Computed values

LAK with a full core hole on r2SCAN geometries gives an O atom (neighbours Ga at 1.87 Å (which has 4 O), Ga at 2.04 Å (5 O), Zn at 2.24 Å (5 O), In at 2.25 Å (6 O), Zn at 2.48 Å (3 O); 3.72 Å from the defect) at an O vacancy (charge 0; the missing O was bonded to 1 In and 2 Zn; nearest metals Zn at 1.4 Å, In at 1.7 Å, Zn at 1.8 Å, In at 3.2 Å and Zn at 3.5 Å) in amorphous InGaZnO4 generated with a cooling rate of 270 K/ps (1 eV broadening applied, energy calibrant: measured ZnO peak) (remark: such values missed their lab check; a learned potential made the glass; the structure isn't a minimum in HSE06) an O K-edge XANES onset energy at σ = 0.25 Mb of 532.17 eV, an O K-edge XAS centroid (528–548 eV) of 538.47 eV, an O K-edge NEXAFS peak position (1st of 2) of 534.6 eV and an energy position of oxygen K-edge XANES peak 2 of 2 of 538.8 eV.